Se4SiSr2 (P21/c) by HSEsol => theoretical electronic band gap 3.1 eV